[Stillinger-Weber (force field)] HgZnSeTe (Cc): bulk modulus B = 56 GPa
[HSE06 hybrid DFT] TlAlF6 (R-3): bulk modulus B = 25 GPa
[DFT (PBEsol)] Al3 Co4 W1 (I4/mmm): bulk modulus B = 209 GPa
[r2SCAN meta-GGA] Bi1 Br6 Cs2 Na1 (Fm-3m): bulk modulus B = 18 GPa
[PET-OMAD-S (machine-learned potential)] Ga1 In4 Sb6 Sc1 (Pmm2): bulk modulus B = 43 GPa
[Stillinger-Weber (force field)] Cd4Hg3S6Se (R3m): bulk modulus B = 63 GPa
[PET-OMat-S (machine-learned potential)] LaAlWO6 (P312): bulk modulus B = 139 GPa
[MACE-MPA-0 (machine-learned potential)] Y3Ni4Ge4 (Immm): bulk modulus B = 112 GPa